{"compound": "reaction H2O2 + InCl2(NH2)(H2O) → InCl2(ONH2)(H2O) + H2O in aqueous solution", "system": "in pure water, 1 M undissociated molecules, continuum solvation only", "method": "PBE0-D3(BJ)/SMD//B3LYP-D4", "remark": "checked against only a few measurements", "reaction Gibbs energy Δ_rG at 25 °C [kJ/mol]": -70.2}
{"compound": "the aqueous reaction H2O + SiH(OH)(SiH3)(OSiH3) → Si(OH)2(SiH3)(OSiH3) + H2", "system": "undissociated molecules at 1 mol/L in pure water, no explicit solvent", "method": "DLPNO-CCSD(T)/CBS//B3LYP-D4 plus ωB97M-V/SMD solvation", "remark": "checked against only a few measurements", "reaction Gibbs energy Δ_rG at 25 °C [kJ/mol]": -90.9}
{"compound": "the aqueous reaction H2O2 + GeH4 → H2O + GeH3(OH)", "system": "undissociated molecules at 1 mol/L in pure water, no explicit solvent", "method": "PBE0-D3(BJ)/SMD//B3LYP-D4", "remark": "checked against only a few measurements", "reaction Gibbs energy Δ_rG at 25 °C [kJ/mol]": -351.0}
{"compound": "reaction HF + InCl2(SbH2)(H2O) → InFCl2(H2O) + SbH3 in aqueous solution", "system": "in pure water, 1 M undissociated molecules, continuum solvation only", "method": "DLPNO-CCSD(T)/CBS//B3LYP-D4 plus ωB97M-V/SMD solvation", "remark": "checked against only a few measurements; the continuum hydrates HF too weakly", "reaction Gibbs energy Δ_rG at 25 °C [kJ/mol]": 32.3}